{"compound": "RhPt(11-20) surface", "space_group": "R-3m", "system": "6.8 Å film", "method": "PBEsol", "density of states within about 0.2 eV of the Fermi level [states/eV per atom]": 1.904}
{"compound": "Mo3Se4", "space_group": "R-3m", "system": "sheet, 1 layer", "method": "LDA", "density of states within about 0.2 eV of the Fermi level [states/eV per atom]": 0.580}
{"compound": "CoNi2Si6(10-10) surface", "space_group": "P-3m1", "system": "6.5 Å film", "method": "LDA", "density of states within about 0.2 eV of the Fermi level [states/eV per atom]": 0.519}
{"compound": "ordered Zr0.5Ti0.5C(010) surface", "space_group": "Pmmn", "system": "7.2 Å film", "method": "LDA", "density of states within about 0.2 eV of the Fermi level [states/eV per atom]": 0.331}
{"compound": "Cu2Sb-type diiron arsenide(100) surface", "system": "9.2 Å film", "method": "PBEsol", "density of states within about 0.2 eV of the Fermi level [states/eV per atom]": 0.923, "spin polarisation near the Fermi level [%]": -50.40, "largest spin moment on one atom [μB]": 2.638}
{"compound": "Ru5Pt", "space_group": "Pmmn", "system": "(010) surface, 19.3 Å film", "method": "r2SCAN", "density of states within about 0.2 eV of the Fermi level [states/eV per atom]": 1.033}
{"compound": "ZrWC(11-20) surface", "space_group": "P3m1", "system": "6.3 Å film", "method": "PBE", "density of states within about 0.2 eV of the Fermi level [states/eV per atom]": 0.661}
{"compound": "MnPdGe", "space_group": "P-62m", "method": "PBE", "density of states within about 0.2 eV of the Fermi level [states/eV per atom]": 0.310, "spin polarisation near the Fermi level [%]": -37.43, "largest spin moment on one atom [μB]": 3.283}
{"compound": "PtSeTe(11-20) surface", "space_group": "P3m1", "system": "7.9 Å film", "method": "PBE", "density of states within about 0.2 eV of the Fermi level [states/eV per atom]": 0.670}
{"compound": "Au3CuSn4(100) surface", "space_group": "C2/m", "system": "16.1 Å film", "method": "PBE", "density of states within about 0.2 eV of the Fermi level [states/eV per atom]": 0.443}
{"compound": "zirconium nitride", "space_group": "P63/mmc", "method": "PBEsol", "density of states within about 0.2 eV of the Fermi level [states/eV per atom]": 0.262}
{"compound": "PdSn4(001) surface", "space_group": "Ccce", "system": "9.8 Å film", "method": "LDA", "remark": "doubtful", "density of states within about 0.2 eV of the Fermi level [states/eV per atom]": 0.585}
{"compound": "HfPtSi2", "space_group": "Pmc21", "system": "(010) surface, 20.4 Å film", "method": "PBE", "density of states within about 0.2 eV of the Fermi level [states/eV per atom]": 0.547}
{"compound": "ordered Hf0.5Ti0.5Si(010) surface", "space_group": "Pmc21", "system": "10.3 Å film", "method": "LDA", "density of states within about 0.2 eV of the Fermi level [states/eV per atom]": 0.702}
{"compound": "MnAu4", "space_group": "I4/m", "method": "PBEsol", "density of states within about 0.2 eV of the Fermi level [states/eV per atom]": 0.305, "spin polarisation near the Fermi level [%]": -4.97, "largest spin moment on one atom [μB]": 3.931, "experiment": "ordered moment 4.15 μB (for Mn, ordered alloy)"}
{"compound": "IrNi3(11-20) surface", "space_group": "R-3m", "system": "7.8 Å film", "method": "PBE", "density of states within about 0.2 eV of the Fermi level [states/eV per atom]": 1.758, "spin polarisation near the Fermi level [%]": -46.53, "largest spin moment on one atom [μB]": 0.806}
{"compound": "AlGaAs2", "space_group": "P4/mmm", "system": "(110) surface, 13.4 Å film", "method": "PBE+D3(BJ)", "density of states within about 0.2 eV of the Fermi level [states/eV per atom]": 0.598}
{"compound": "TiNbSi4(010) surface", "space_group": "P21/m", "system": "3.6 Å film", "method": "PBE", "density of states within about 0.2 eV of the Fermi level [states/eV per atom]": 0.611}
{"compound": "hexagonal close-packed palladium", "method": "revPBE", "density of states within about 0.2 eV of the Fermi level [states/eV per atom]": 2.462, "mean Fermi velocity [10⁵ m/s]": 2.122}
{"compound": "C40 NbSi2", "space_group": "P6222", "method": "PBEsol", "density of states within about 0.2 eV of the Fermi level [states/eV per atom]": 0.391}
{"compound": "dicobalt carbide(100) surface", "space_group": "Pnnm", "system": "6.5 Å film", "method": "r2SCAN", "density of states within about 0.2 eV of the Fermi level [states/eV per atom]": 0.666, "spin polarisation near the Fermi level [%]": -60.65, "largest spin moment on one atom [μB]": 1.313}
{"compound": "NiBNBi", "space_group": "P4/nmm", "system": "sheet, 1 layer", "method": "PBE+D3(BJ)", "remark": "doubtful: the k-mesh, or the interpolation on it, may be too coarse", "density of states within about 0.2 eV of the Fermi level [states/eV per atom]": 0.218}
{"compound": "europium hexaboride(110) surface", "space_group": "Pm-3m", "system": "14.6 Å film", "method": "PBEsol", "remark": "doubtful", "density of states within about 0.2 eV of the Fermi level [states/eV per atom]": 0.466, "spin polarisation near the Fermi level [%]": 71.48}
{"compound": "ferrous chloride(100) surface", "space_group": "P42/mnm", "system": "8.9 Å film", "method": "PBE", "remark": "not the ground state; doubtful", "density of states within about 0.2 eV of the Fermi level [states/eV per atom]": 0.895}
{"compound": "TlSbPBr", "space_group": "R3m", "method": "PBE", "density of states within about 0.2 eV of the Fermi level [states/eV per atom]": 0.117}
{"compound": "AgCu(11-20) surface", "space_group": "R-3m", "system": "8.3 Å film", "method": "r2SCAN", "density of states within about 0.2 eV of the Fermi level [states/eV per atom]": 0.312}
{"compound": "ZrGa2-type TiAl2(100) surface", "system": "3.9 Å film", "method": "PBE", "density of states within about 0.2 eV of the Fermi level [states/eV per atom]": 0.808}
{"compound": "L12 PtNi3(111) surface", "space_group": "Pm-3m", "system": "4.2 Å film", "method": "PW91", "density of states within about 0.2 eV of the Fermi level [states/eV per atom]": 1.840, "spin polarisation near the Fermi level [%]": -79.13, "largest spin moment on one atom [μB]": 0.764}
{"compound": "CoNiGe2Si2", "space_group": "R3m", "method": "PBEsol", "density of states within about 0.2 eV of the Fermi level [states/eV per atom]": 0.204}
{"compound": "Si2CGe(11-20) surface", "space_group": "P3m1", "system": "10.4 Å film", "method": "PBE", "density of states within about 0.2 eV of the Fermi level [states/eV per atom]": 0.180}
{"compound": "C38-type manganese aluminum germanide(001) surface", "system": "17.5 Å film", "method": "PBEsol", "density of states within about 0.2 eV of the Fermi level [states/eV per atom]": 0.514, "spin polarisation near the Fermi level [%]": -23.66, "largest spin moment on one atom [μB]": 1.992}
{"compound": "CuAu-type LiBi(110) surface", "system": "4.7 Å film", "method": "PBEsol", "density of states within about 0.2 eV of the Fermi level [states/eV per atom]": 0.415}